Task: estimate the HSE06-D3(BJ)//r2SCAN+rVV10 result for the etch step (*Ge)GeF3 + HF(g) → *GeH + GeF4(g) (HF breaking the last Ge-Ge back bond) on Ge(111) with a monolayer of H (one on each outermost Ge atom) (1.25 nm² cell) (remark: its k-points omit Γ, so the gap may be too wide).
Answer: computed gap of the thin slab with its surface states (before the step) 1.82 eV, highest occupied level of the slab (before the step, relative to vacuum) -5.74 eV, lowest unoccupied level of the slab (before the step, relative to vacuum) -3.93 eV, computed gap of the thin slab with its surface states (at the transition state) 1.83 eV, computed gap of the thin slab with its surface states (after the step, with any gaseous product gone) 1.82 eV and highest occupied level of the slab (after the step, with any gaseous product gone, relative to vacuum) -4.87 eV

Task: estimate the HSE06-D3(BJ)//r2SCAN+rVV10 result for the etch step (*O)3SiCl + Cl2(g) → (*O)2SiCl2 + *OCl (Cl2 breaking the Si-O back bond) on chlorine-covered α-cristobalite SiO2(101) at 4.9 Cl atoms/nm² (1.63 nm² cell).
Answer: computed gap of the thin slab with its surface states (before the step) 7.76 eV, highest occupied level of the slab (before the step, relative to vacuum) -9.28 eV, lowest unoccupied level of the slab (before the step, relative to vacuum) -1.51 eV, computed gap of the thin slab with its surface states (at the transition state) 4.94 eV and computed gap of the thin slab with its surface states (with the products adsorbed) 5.26 eV

Task: estimate the HSE06-D3(BJ)//r2SCAN+rVV10 result for the reaction Si-H* + Si(OEt)4 → Si-OEt* + SiH(OEt)3 (ligand's swap with surface hydrogen) on 2×1-reconstructed Si(100) surface with each dimer atom capped by a single hydrogen atom (1.18 nm² cell) (remark: its k-points omit Γ, so the gap may be too wide).
Answer: computed gap of the thin slab with its surface states (before the step) 2.12 eV, highest occupied level of the slab (before the step, relative to vacuum) -5.50 eV, lowest unoccupied level of the slab (before the step, relative to vacuum) -3.38 eV, computed gap of the thin slab with its surface states (at the transition state) 2.09 eV, computed gap of the thin slab with its surface states (after the step, with any gaseous product gone) 2.09 eV and highest occupied level of the slab (after the step, with any gaseous product gone, relative to vacuum) -5.23 eV

Q: What does HSE06-D3(BJ)//r2SCAN+rVV10 give for the etch step (*N)2(*NH)SiF + HF(g) → (*N)(*NH)SiF2 + *NH (HF breaking the Si-N back bond (to *N)) on amorphous Si3N4 with 4.3 F and 4.3 NH per nm² (at the Si that starts bonded to F at 1.59, N at 1.69, N at 1.80 and N at 1.84 Å, whose 1.80 Å bond breaks, 1.16 nm² cell) (remark: a ligand bridges two atoms, which the equation doesn't show; its edge-sharing tetrahedra may be unusually reactive; one patch of a glass that a learned potential made; one site of one small amorphous model; the surface is metastable, as it has a lower form)?
A: The computed gap of the thin slab with its surface states (with the products adsorbed) is 5.12 eV.